Simulation summary

At the PBEsol level, Y at the [1$\bar{1}$0] Σ11 (332) symmetric tilt grain boundary in bcc Mo (one segregated atom for every 0.93 nm² of boundary) (remark: only its sign in r2SCAN was checked against measurements) shows a Rice-Wang ΔW$_{sep}$ per solute, most favorable free-surface site on either side of the fracture (< 0 embrittling) of -1.98 eV.
At the PBEsol level, F at the Σ17 (530)[001] symmetrical tilt grain boundary in body-centred cubic W (one segregated atom for every 0.88 nm² of boundary) (remark: only its sign in r2SCAN was checked against measurements; a lower, rearranged form isn't counted) shows a Rice-Wang ΔW$_{sep}$ per solute, most favorable free-surface site on either side of the fracture (< 0 embrittling) of -4.02 eV.
At the PBEsol level, Zr solute at the Σ3 (111)[1$\bar{1}$0] STGB in fcc Al (one segregated atom for every 0.83 nm² of boundary) (remark: only its sign in r2SCAN was checked against measurements; may depend on the cell's size) shows a Rice-Wang ΔW$_{sep}$ per solute, most favorable free-surface site on either side of the fracture (< 0 embrittling) of 0.20 eV.
According to RPBE, Nb at the Cu Σ11 (113) symmetric tilt GB with [1$\bar{1}$0] tilt axis (fcc) (one segregated atom for every 0.85 nm² of boundary) (remark: only its sign in r2SCAN was checked against measurements) has a Rice-Wang ΔW$_{sep}$ per solute, most favorable free-surface site on either side of the fracture (< 0 embrittling) of -0.04 eV.
At the rev-vdW-DF2 level, W at the CSL interface of Rh(111) with two graphene layers (one solute atom per 0.81 nm², matched at 13:16 surface cells, rotated by 13.9°, graphene strained by -1.6% and -1.6%) (remark: the same calculation in r2SCAN missed its lab check; an idealized interface, with no sites tried inside the graphene) shows a ΔW$_{sep}$ per solute atom (Rice-Wang), solute on the Rh fracture surface, negative for embrittlement of 0.02 eV.
At the PBEsol level, Cu substituting for Si at the coincidence interface of Si-terminated CoSi2(111) with Ti(0001) (one solute atom per 0.86 nm², matched at 7:12 surface cells, rotated by 10.9°, Ti strained by -2.2% and -2.2%) (remark: the same calculation in r2SCAN missed its lab check; an idealized interface, with no sites tried inside the Ti; the partner has distorted; the interface was relaxed in a higher electronic state; the conductor would break within itself first) shows a ΔW$_{sep}$ per solute atom (Rice-Wang), solute on the Ti fracture surface, negative for embrittlement of 0.38 eV.
According to r²SCAN, interfacial S in the Ir(111)/N-TaN(0001) coincidence interface (N-terminated TaN, WC structure type) (solute coverage 1 atom per 1.02 nm², 16:13 coincidence cell, 13.9° rotation, TaN strained 2.7% and 2.7%) (remark: this method missed its lab check; an idealized interface, with no sites tried inside the TaN; the fracture surfaces are metastable; the host has moments that may be an artifact) has a Rice-Wang embrittlement energy per solute atom, signed negative for embrittlers and positive for cohesion enhancers, solute ending up on the TaN fracture surface of -1.54 eV and a W$_{sep}$(segregated) − W$_{sep}$(clean) per unit area, solute on the TaN fracture surface of -0.24 J/m².
At the PBEsol level, ruthenium substituted for silicon at the (103)[010] symmetrical tilt grain boundary in C11b-structured WSi$_2$ (one segregated atom for every 1.00 nm² of boundary) (remark: not checked against measurements) shows a Rice-Wang ΔW$_{sep}$ per solute, most favorable free-surface site on either side of the fracture (< 0 embrittling) of -0.32 eV.
According to r²SCAN, manganese on Si sites in the tetragonal MoSi$_2$(110) / Ti-terminated TiN(111) coincidence interface (solute coverage 1 atom per 0.71 nm², 4:9 coincidence cell, 0.1° rotation, TiN strained 0.9% and 0.6%) (remark: this method missed its lab check; an idealized interface, with no sites tried inside the TiN; the conductor would break within itself first) has a Rice-Wang embrittlement energy per solute atom, signed negative for embrittlers and positive for cohesion enhancers, solute ending up on the MoSi$_2$ fracture surface of -0.96 eV and a W$_{sep}$(segregated) − W$_{sep}$(clean) per unit area, solute on the MoSi$_2$ fracture surface of -0.22 J/m².
At the PBEsol level, Ta substituting for Si at the coincidence interface of Si-terminated CoSi2(111) with β-Si3N4(0001) (one solute atom per 0.49 nm², matched at 4:1 surface cells, rotated by 0°, Si3N4 strained by -1.2% and -1.2%) (remark: the same calculation in r2SCAN missed its lab check; an idealized interface, with no sites tried inside the Si3N4; depends on the coverage, as the cell is narrow; the fracture surfaces are metastable) shows a Rice-Wang embrittlement energy per solute atom, signed negative for embrittlers and positive for cohesion enhancers, solute ending up on the CoSi$_2$ fracture surface of -0.31 eV.
According to r²SCAN, the Σ5 (210)[001] symmetric tilt coincidence-site-lattice boundary in CsCl-type RuAl with Co occupying the Ru site (one segregated atom for every 1.19 nm² of boundary) (remark: not checked against measurements; the host has moments that may be an artifact) has a Rice-Wang ΔW$_{sep}$ per solute, most favorable free-surface site on either side of the fracture (< 0 embrittling) of -0.31 eV, a solute-induced change in work of separation, with the solute at its most stable site on either fracture surface of -0.04 J/m² and an energy to transfer the solute from a substitutional site in bulk RuAl to its most stable site on either fracture surface of -0.57 eV.
At the r²SCAN level, niobium impurity at the (11$\bar{2}$1)[1$\bar{1}$00] symmetric tilt boundary in hexagonal close-packed ruthenium (one segregated atom for every 0.84 nm² of boundary) (remark: only its sign was checked against measurements; the host has moments that may be an artifact) shows a Rice-Wang ΔW$_{sep}$ per solute, most favorable free-surface site on either side of the fracture (< 0 embrittling) of -0.37 eV and a solute-induced change in work of separation, with the solute at its most stable site on either fracture surface of -0.07 J/m².
At the PBEsol level, manganese substituted for silicon at the (103)[010] symmetrical tilt grain boundary in C11b-structured MoSi$_2$ (one segregated atom for every 0.99 nm² of boundary) (remark: not checked against measurements) shows a Rice-Wang ΔW$_{sep}$ per solute, most favorable free-surface site on either side of the fracture (< 0 embrittling) of 0.73 eV.
According to PBEsol, Hf at the Ir Σ11 (113) symmetric tilt GB with [1$\bar{1}$0] tilt axis (fcc) (one segregated atom for every 0.86 nm² of boundary) (remark: only its sign in r2SCAN was checked against measurements) has a Rice-Wang strengthening energy per solute atom (positive = strengthening, negative = embrittling), solute left at its as-cleaved site of -0.12 eV.
According to PBEsol, Mo occupying an interfacial Si site in the coincidence-matched Si-terminated CoSi$_2$(111)/N-terminated WC-type TaN(0001) heterostructure (solute coverage 1 atom per 0.86 nm², 7:12 coincidence cell, 10.9° rotation, TaN strained -2.2% and -2.2%) (remark: the same calculation in r2SCAN missed its lab check; an idealized interface, with no sites tried inside the TaN; a lower structure may exist; the clean interface may be only metastable; the conductor would break within itself first; the fracture surfaces are metastable) has a Rice-Wang embrittlement energy per solute atom, signed negative for embrittlers and positive for cohesion enhancers, solute ending up on the CoSi$_2$ fracture surface of 0.54 eV.
According to RPBE, zirconium substituted for aluminum at the (101)[010] symmetrical tilt grain boundary in theta-CuAl$_2$ (one segregated atom for every 0.92 nm² of boundary) (remark: not checked against measurements; a lower structure of the clean boundary exists) has a Rice-Wang ΔW$_{sep}$ per solute, most favorable free-surface site on either side of the fracture (< 0 embrittling) of 0.31 eV.
At the RPBE+D4 level, Co_Cu at the θ-CuAl$_2$(001) (Al-terminated)/bilayer-graphene coincidence interface (one solute atom per 1.08 nm², matched at 3:20 surface cells, rotated by 15°, graphene strained by 3.5% and -0.4%) (remark: the same calculation in r2SCAN missed its lab check; an idealized interface, with no sites tried inside the graphene; its dispersion energy is unsure; its electronic state is unsure) shows a Rice-Wang embrittlement energy per solute atom, signed negative for embrittlers and positive for cohesion enhancers, solute ending up on the CuAl$_2$ fracture surface of -0.04 eV.
At the r²SCAN level, the Ti-for-Si substitution at the CoSi$_2$(111)/3C-SiC(111) coincidence-lattice interface with Si/Si terminations (solute coverage 1 atom per 1.10 nm², 9:13 coincidence cell, 13.9° rotation, SiC strained 1.5% and 1.5%) (remark: this method missed its lab check; an idealized interface, with no sites tried inside the SiC) shows a Rice-Wang embrittlement energy per solute atom, signed negative for embrittlers and positive for cohesion enhancers, solute ending up on the CoSi$_2$ fracture surface of 0.25 eV and a W$_{sep}$(segregated) − W$_{sep}$(clean) per unit area, solute on the CoSi$_2$ fracture surface of 0.04 J/m².
At the r2SCAN+rVV10 level, Ti in place of Al at the NiAl(110)/2L graphene coincidence interface (one solute atom per 1.04 nm², matched at 9:20 surface cells, rotated by 30°, graphene strained by 0.8% and -1.2%) (remark: the same calculation in r2SCAN missed its lab check; an idealized interface, with no sites tried inside the graphene) shows a Rice-Wang embrittlement energy per solute atom, signed negative for embrittlers and positive for cohesion enhancers, solute ending up on the NiAl fracture surface of 0.01 eV and a W$_{sep}$(segregated) − W$_{sep}$(clean) per unit area, solute on the NiAl fracture surface of 0.00 J/m².
According to r²SCAN, nickel on Si sites in the tetragonal WSi$_2$(110) / Ti-terminated TiN(111) coincidence interface (solute coverage 1 atom per 0.71 nm², 4:9 coincidence cell, 0.2° rotation, TiN strained 1.2% and 0.4%) (remark: this method missed its lab check; an idealized interface, with no sites tried inside the TiN; the conductor would break within itself first) has a Rice-Wang embrittlement energy per solute atom, signed negative for embrittlers and positive for cohesion enhancers, solute ending up on the WSi$_2$ fracture surface of -0.67 eV and a W$_{sep}$(segregated) − W$_{sep}$(clean) per unit area, solute on the WSi$_2$ fracture surface of -0.15 J/m².
At the r²SCAN level, zinc at the coincidence-lattice interface between the (110) face of Mo and the (001) face of TiN (solute coverage 1 atom per 0.84 nm², 12:10 coincidence cell, 26.2° rotation, TiN strained -1.9% and -4.1%) (remark: this method missed its lab check; an idealized interface, with no sites tried inside the TiN; the fracture surfaces are metastable) shows a ΔW$_{sep}$ per solute atom (Rice-Wang), solute on the Mo fracture surface, negative for embrittlement of -1.65 eV and a solute-induced change in work of separation, with the solute on the Mo side after fracture of -0.31 J/m².
At the r²SCAN level, Fe at the Mo(110)/bcc Ta(110) coincidence interface (1 solute per 0.63 nm², 9:8 surface unit cell match, twist angle 19.5°, Ta strain 1.1% and 1.1%) (remark: this method missed its lab check; an idealized interface, with no sites tried inside the Ta; an atom of the conductor has entered the other material) shows a ΔW$_{sep}$ per solute atom (Rice-Wang), solute on the Ta fracture surface, negative for embrittlement of -0.69 eV and a solute-induced change in work of separation, with the solute on the Ta side after fracture of -0.18 J/m².
At the rev-vdW-DF2 level, Ti at the CSL interface of Cu(111) with two graphene layers (one solute atom per 0.66 nm², matched at 12:13 surface cells, rotated by 16.1°, graphene strained by -1.5% and -1.5%) (remark: the same calculation in r2SCAN missed its lab check; an idealized interface, with no sites tried inside the graphene) shows a segregation-induced change in the ideal work of separation per solute atom left on the graphene side (Rice-Wang, negative = embrittling) of 3.61 eV.
At the rev-vdW-DF2 level, Mn at the coincidence interface of Cu(111) with two sheets of 2H-MoS2 (solute coverage 1 atom per 1.04 nm², 19:12 coincidence cell, 6.6° rotation, MoS$_2$ strained -0.2% and -0.2%) (remark: the same calculation in r2SCAN missed its lab check; an idealized interface, with no sites tried inside the MoS2; includes a transfer of charge that parted faces wouldn't have) shows a Rice-Wang embrittlement energy per solute atom, signed negative for embrittlers and positive for cohesion enhancers, solute ending up on the MoS$_2$ fracture surface of 2.54 eV.